DFT results

## Zr5Mo (C2/m), -1.2% biaxial strain in the (001) plane
hybrid DFT (HSE06) results
volume: 21.6 Å³ per atom

## ZnHg3S2Te2 (R3m), on the lattice of CdHg3S2Te2
PET-MAD-S 1.6 (machine-learned potential) results
lowest optical phonon at the zone centre (negative if imaginary): 13.27 cm⁻¹

## Ca2Cd2AsS2Cl (Imm2), on the lattice of Ca2Mg2AsS2Cl
OFR2 results
calculated band gap: 1.01 eV

## B3N2As (I-4m2)
HSE12s results
calculated band gap: 1.67 eV

## aluminum monotelluride (R3m), at 1.5 GPa
r2SCAN+D3(BJ) results
volume: 29.6 Å³ per atom

## Ni3ZnAl2 (P4/mmm)
DFT (PBEsol) results
resistivity times mean free path, ρλ (in the basal plane): 7.284 10⁻¹⁶ Ω m²
resistivity times mean free path, ρλ (along c): 8.055 10⁻¹⁶ Ω m²
Poisson's ratio (Hill average): 0.334

## CdBeSe2 (Cm)
DFT (r2SCAN) results
transverse speed of sound in a polycrystal: 2.342 km/s
elastic Debye temperature: 276.6 K

## Ti2TaAl3 (Cmmm)
DFT (r2SCAN) results
density of states within about 0.2 eV of the Fermi level: 0.597 states/eV per atom
Drude plasma energy (mean over directions): 5.030 eV
resistivity times mean free path, ρλ (mean over directions): 10.49 10⁻¹⁶ Ω m²

## Ti3TaN (Pm-3m)
rev-vdW-DF2 results
volume: 14.3 Å³ per atom

## BaCuP (P63/mmc)
PET-OMAD-S (machine-learned potential) results
formation energy: -0.76 eV per atom

## Ni3As2O8 (P-1)
DFT (r2SCAN) results
density: 4.951 g/cm³
mean distance to the nearest neighbour: 1.749 Å
lattice constant a: 4.931 Å
lattice constant b: 5.387 Å
lattice constant c: 6.579 Å
mean distance from the Ni site to its 4 nearest neighbours: 1.973 Å
experimental value: Ni3As2O8 (xanthiosite, P21/c): density 5.37 g/cm³ (measured specific gravity)

## Pd2Au2Al (I4/mmm)
DFT (PBEsol) results
remark: without LO-TO splitting
highest zone-center phonon: 326 cm⁻¹

## scheelite-type calcium tungstate
DFT (PBEsol) results
lattice constant a: 5.223 Å
lattice constant c: 11.25 Å
density: 6.230 g/cm³
mean distance to the nearest neighbour: 1.897 Å
mean distance from O to its nearest neighbour: 1.793 Å
experimental value: a = 5.25, c = 11.39 Å (scheelite), density 6.06 g/cm³ (scheelite, 298 K)

## Ba3HfTiSnO9 (P3m1)
SevenNet-l3i5 (machine-learned potential) results
volume: 14.2 Å³ per atom

## ScInAl2N4 (I-4)
DD-r2SCANH results
calculated band gap: 4.16 eV

## LaYCu2 (Fm-3m)
DFT (PBEsol) results
volume: 21.7 Å³ per atom